Crystal, Symmetry, Theory, Remark, Result
Rb2LiInBr2Cl4, P-1, vdW-DF-C09, doubtful, hole mass (harmonic mean over directions) 1.351 m_e
MgCuAgSiSe4, I-4, HISS, -, hole mass (harmonic mean over directions) 0.457 m_e; shear modulus (Hill average) 21.64 GPa; Young's modulus (Hill average) 57.88 GPa; highest zone-centre vibration of the computed cell 434.0 cm⁻¹; energy of mixing from MgCu2SiSe4 and MgAg2SiSe4 in the I-42m structure 4.748 meV/atom; Poisson's ratio (Hill average) 0.337
ordered K0.5Cs0.5LiS, P4mm, r2SCAN meta-GGA, -, hole mass (harmonic mean over directions) 1.149 m_e
ordered Ga0.4Al0.6As, Cm, DFT (PBEsol), -, hole mass (harmonic mean over directions) 0.171 m_e; shear modulus (Hill average) 40.16 GPa; Young's modulus (Hill average) 101.5 GPa; Poisson's ratio (Hill average) 0.264; Vickers hardness (empirical estimate) 6.063 GPa
ordered AlP0.2As0.2Sb0.6, Imm2, MS0, -, hole mass (harmonic mean over directions) 0.269 m_e
K2GaF5, P4/mmm, r2SCAN+D3(BJ)-ATM, doubtful, hole mass (harmonic mean over directions) 3.830 m_e
NaCd2GaS4, I-42m, rev-vdW-DF2, -, hole mass (harmonic mean over directions) 0.441 m_e
K2LuAlO4, P2/m, optB88-vdW, -, hole mass (harmonic mean over directions) 1.380 m_e